Computed values

Compound  Space group  Method  E_f [eV atom⁻¹]
hexagonal ordered Ta0.75Nb0.25N  P-6m2  DFT-r2SCAN  -1.34